{"formula": "ZrTiAgIn", "sg": "P4mm", "case": "on the lattice of ZrTiCuIn", "xc": "HSEsol", "calculated bandgap energy [eV]": 0.00}
{"formula": "Ta2CoAl3", "sg": "R-3m", "xc": "r2SCAN+SOC", "average DOS within approximately ±0.2 eV of the Fermi level [states/eV per atom]": 0.752}
{"formula": "Cs2LiAlCl6", "sg": "P-3m1", "xc": "PBEsol", "bulk modulus K [GPa]": 14}
{"formula": "Sr2Li2HfSe5", "sg": "C2/m", "xc": "rev-vdW-DF2", "volume [Å³ per atom]": 24.5}
{"formula": "ZnGa2Se2S2", "sg": "C2", "xc": "HISS+SOC", "bulk modulus K [GPa]": 51}
{"formula": "HfSn3S3Se5", "sg": "P3m1", "case": "+1% uniaxial strain along [11-20]", "xc": "r2SCAN+D3(BJ)", "frequency of the lowest Γ-point optical mode (negative values denote imaginary frequencies) [cm⁻¹]": 14.37}
{"formula": "ZrCu3S4", "sg": "I-42m", "xc": "r2SCAN", "average DOS within approximately ±0.2 eV of the Fermi level [states/eV per atom]": 1.111}
{"formula": "RbTl2NbSe4", "sg": "I-42m", "case": "at 2 GPa", "xc": "r2SCAN", "calculated minimum vertical band gap [eV]": 2.018}